DFT results

| Crystal | Space group | lab value | Method | Remark | Result |
|---|---|---|---|---|---|
| apatite-type Ba₅(PO₄)₃Br | - | - | r2SCAN shifted to the HSE06 gap | - | RI (long-wavelength limit) 1.72; optical dielectric constant 2.97; real refractive index (589 nm) 1.74; Δn (long-wavelength limit) 0.008; optical birefringence at 589 nm 0.008; Abbe number Vd 59 |
| Tl₃ErBr₆ | C2, #5 | - | r2SCAN+rVV10 | 4f levels left out | theoretical bandgap 3.37 eV |
| Y(CH₃ON)₂(HCO₂)₃ | C2, #5 | - | r²SCAN | - | ΔE_hull 121 meV per atom; E_coh 4.88 eV atom⁻¹; D_calc 2.11 g cm⁻³ |
| Na2SnGe2O6(OH)2 | P-1 | density = 4.24 g/cm³ (single crystal, X-ray density) | r²SCAN | - | G 37.0 GPa; modulus of elasticity 93.0 GPa; lateral contraction ratio ν 0.26; D_calc 4.15 g cm⁻³; bulk modulus of elasticity 62.2 GPa; universal anisotropy factor AU 0.42 |
| Rb2LiNbS4 | P-1 | - | HSE06 | - | theoretical bandgap 3.25 eV |
| Pd₈Bi₂S | Immm, #71 | - | HSE06 | - | theoretical band gap including spin-orbit coupling 0.00 eV |
| Ca₈RhAu₂ | C2/m, #12 | - | r²SCAN | - | worst-axis resistivity scaling figure of merit ρ0 × λ 28.6 ×10⁻¹⁶ Ω m² |
| TaRhSn | F4̄3m, #216 | - | GW (G0W0 from r2SCAN) | - | theoretical bandgap 1.34 eV |
| Sc2MgSn3 | C2/c | - | r²SCAN | - | nearest-neighbour bond length d(Sc–Sn) 2.98 Å; nearest-neighbour bond length d(Mg–Sn) 2.99 Å |
| YSc4Ru5 | P4/mmm | - | r²SCAN | - | 450 nm reflectance 38 %; 550 nm reflectance 43 %; 633 nm reflectance 35 %; 650 nm reflectance 33 % |
| MgTi₂Ga₂ | P4/mbm, #127 | - | r²SCAN | - | 450 nm reflectance 46 %; 550 nm reflectance 52 %; 633 nm reflectance 52 %; 650 nm reflectance 54 % |
| Cs₂Pm₂PaSe₆ | C2/m, #12 | - | HSE06 | 4f levels left out | theoretical direct band gap 2.02 eV |
| CaPdNpSe3 | P21/m | - | r²SCAN | - | average Bader volume of Ca 14.2 Å^3; average Bader volume of Pd 19.6 Å^3; average Bader volume of Np 20.7 Å^3; average Bader volume of Se 31.5 Å^3 |
| MgHfIr2 | P4/mmm | - | r²SCAN | - | nearest-neighbour bond length d(Hf–Ir) 2.75 Å; nearest-neighbour bond length d(Mg–Ir) 2.75 Å |
| Nb₆Mo | C2/m, #12 | - | r²SCAN | - | plasma frequency 6.99 eV; rms electron group velocity at EF 5.31 ×10⁵ m/s; ρ·λ 5.79 ×10⁻¹⁶ Ω m²; lowest plasma frequency ωp 6.24 eV; maximum plasma energy ħω_p 7.90 eV; ρλ along the most favorable axis 4.45 ×10⁻¹⁶ Ω m² |
| Bi₂MgTiO₆ | P1, #1 | - | r²SCAN | - | DOS effective mass md* of the conduction band 0.39 m0; Nc at 300 K 6e+18 per cm³; energy separation between the two lowest conduction bands 0.59 eV; hole mass 1.6 m0; valence band DOS mass 2.0 m0; Nv at 300 K 7.2e+19 per cm³ |